Simulation summary

formula & space group & theory & remark & formation energy [eV per atom] \\
\hline
LaScPb & I4/mmm & PET-OMAD-S (machine-learned potential) & - & -0.49 \\
Pd2Ni2GeSi3 & Pm, #6 & PBE & - & -0.44 \\
WPtPd2Si4 & Pm & PBE & - & -0.43 \\
MoReTe4 & P-6m2, #187 & r2SCAN+rVV10 & doubtful: it includes the strain energy of another functional's geometry & -0.05 \\
InGaS2 & P-6m2 & r2SCAN+D4 & doubtful: it includes the strain energy of another functional's geometry & -0.75 \\
CaSrMn2O6 & P4/mmm & LDA & not the ground state & -2.71 \\
RuW2NbO8 & Cmmm, #65 & PBE & - & -1.94 \\
RuCaN2 & R3m, #160 & r2SCAN+rVV10 & doubtful: it includes the strain energy of another functional's geometry & -0.16 \\